Calculated properties

Q: What does r²SCAN+rVV10 give for Sr₃PtCu₂As₃ in P6̄2m, #189?
A: The energy of formation is -1.00 eV/atom.

Task: estimate the r²SCAN+rVV10 result for Bi₂Sn₂Se₅ in P3̄m1, #164.
Answer: energy of formation -0.44 eV/atom

Q: What does PBE give for Gd₂PtHfO₄ in P4/mmm, #123?
A: The energy of formation is -2.81 eV/atom.

Task: estimate the r²SCAN+U result for Na₂VIO₇ in Pmna, #53.
Answer: energy of formation -1.51 eV/atom